* GeSi₄O₁₀ [F222, no. 22], neutral O vacancy defect (site 2 of 3), 30-atom cell, from the pure elements: PBEsol (remark: doubtful: two programs disagree under PBEsol) formation enthalpy 5.53 eV